First-principles data

## GaMgKF6 [Imma]
r²SCAN results
m_h* (∥ a): 2.9 m_0
c-axis hole mass m_h,c: 16 m_0
hole effective mass along b: 21 m_0

## Sn2MgTl2S6 [C2/m]
r2SCAN+rVV10 results
effective mass of holes at 11° to the ab-plane normal: 0.19 m_0
hole effective mass along b: 1.6 m_0
hole effective mass m_h* at 11° from [100]: 2.2 m_0

## Nb2ZnBa3O9 [P-3m1]
r²SCAN results
hole effective mass in the ab plane: 1.7 m_0
c-axis hole mass m_h,c: 1.8 m_0

## IrCoZr2Sb2 [Pm]
r²SCAN results
hole effective mass along b: 0.68 m_0
m_h* (∥ a): 0.76 m_0
effective hole mass along the ab-plane normal: 8.3 m_0

## LaCaPTe [R3m]
r2SCAN+rVV10 results
hole effective mass in the ab plane: 0.55 m_0
c-axis hole mass m_h,c: 0.66 m_0

## MgAs2O4 [P42/mbc]
r²SCAN results
hole effective mass in the ab plane: 3.2 m_0
c-axis hole mass m_h,c: 1.3 m_0

## CuLiRb2Cl4 [Fddd]
r2SCAN+rVV10 results
c-axis hole mass m_h,c: 3.7 m_0
m_h* (∥ a): 7.1 m_0
hole effective mass along b: 14 m_0

## C6H7IN2S [P-1]
r2SCAN+rVV10 results
m_h* (∥ a): 0.49 m_0

## CdReO4I [C2/m]
r²SCAN results
hole effective mass along b: 1.2 m_0
m_h* (∥ a): 5.0 m_0

## Mn2Si4O11 [P-1]
r2SCAN+U results
hole effective mass m_h* at 6° from [100]: 12 m_0
hole effective mass m_h* at 15° from [001]: 19 m_0

## InKGe2O6 [C2/c]
r²SCAN results
effective mass of holes at an angle of 12° to [10−1]: 4.6 m_0
hole effective mass along b: 9.4 m_0
effective mass of holes at an angle of 21° to [101]: 12 m_0

## HgAsP [R3m]
r2SCAN+rVV10 results
hole effective mass in the ab plane: 4.3 m_0
c-axis hole mass m_h,c: 0.11 m_0

## GdYCu2O2S2 [P4mm]
r²SCAN results
hole effective mass in the ab plane: 0.92 m_0
c-axis hole mass m_h,c: 4.0 m_0

## V2Fe2O7 [C2/m]
r2SCAN+U results
hole effective mass along b: 4.3 m_0
m_h* (∥ a): 6.2 m_0

## NaLa2CuS4 [Cmcm]
r2SCAN+rVV10 results
m_h* (∥ a): 0.58 m_0
c-axis hole mass m_h,c: 2.8 m_0

## CeSrLi2F8 [I-4]
r²SCAN results
hole effective mass in the ab plane: 19 m_0
c-axis hole mass m_h,c: 27 m_0